First-principles data

| Compound | Symmetry | Case | Method | Result | experiment |
|---|---|---|---|---|---|
| cubic HfP$_2$O$_7$ | Pa$\bar{3}$, no. 205 | electrons in the conduction band | HSE06 with spin–orbit coupling | peak thermoelectric power factor per relaxation time at 300 K 11 ×10¹⁰ W/(m K² s); peak thermoelectric power factor per relaxation time at 600 K 22 ×10¹⁰ W/(m K² s); peak thermoelectric power factor per relaxation time at 900 K 25 ×10¹⁰ W/(m K² s) | - |
| DyBi$_2$O$_4$I | P4/mmm, no. 123 | - | r2SCAN meta-GGA | frequency of the strongest IR mode 258 cm⁻¹; absolute infrared intensity of the most intense band 4796 km/mol; total infrared absorption intensity 7567 km/mol; largest ω$_{LO}$ among the polar modes 518 cm⁻¹ | - |
| Sr$_2$SiS$_4$ | P2$_1$/m, no. 11 | electrons in the conduction band | HSE06 with spin–orbit coupling | maximum power factor per unit relaxation time (PF/τ) for Seebeck magnitudes ≥ 100 μV/K at 600 K 13 ×10¹⁰ W/(m K² s) | - |
| ZrO$_2$ (zirconium oxide) | Pnma, no. 62 | - | r2SCAN meta-GGA | largest ω$_{LO}$ among the polar modes 721 cm⁻¹ | ZrO2 (fluorite, Fm-3m): zone-centre LO phonon = 680 cm⁻¹ |
| Mg$_3$MoN$_4$ (magnesium molybdenum nitride) | C2/m, no. 12 | - | r2SCAN meta-GGA | average LO phonon energy 81 meV | - |
| YAlO3 | R-3c | - | r2SCAN meta-GGA | first-neighbor distance r(Al–O) 1.89 Å; first-neighbor distance r(Y–O) 2.24 Å | - |
| HfSnO$_3$ (hafnium tin oxide) | R$\bar{3}$, no. 148 | mobile holes (h⁺) | HSE06 with spin–orbit coupling | Seebeck coefficient α for a doping density of 1e+18/cm³ at 600 K 502 uV/K; Seebeck coefficient α for a doping density of 1e+19/cm³ at 600 K 306 uV/K; Seebeck coefficient α for a doping density of 1e+20/cm³ at 600 K 131 uV/K | - |
| LiYbF4 | I41/a | - | r2SCAN meta-GGA | ω$_{max}$ 574 cm⁻¹; maximum ω$_{LO}$(Γ) 574 cm⁻¹; arithmetic mean of the phonon frequencies 288 cm⁻¹; first-moment Debye temperature 553 K; largest gap in the phonon spectrum 0 cm⁻¹; vibrational zero-point energy 53.6 meV per atom | - |